First-principles data

Cu2HfSSe2(001) [C2/m, no. 12], film thickness 19.9 Å / HSE06 / VBM depth below vacuum 5.02 eV